crystal  space group  method  remark  formation energy [eV atom⁻¹]
ZrMoCN  R3m  PBE  -  -0.7
MnCo2  P-3m1  MACE-MPA-0 (machine-learned potential)  -  0.0
Ni3In3Sn2  Pm  SCAN  doubtful: it includes the strain energy of another functional's geometry  0.0
InGaAlAs3  Cm  MACE-MPA-0 (machine-learned potential)  -  -0.3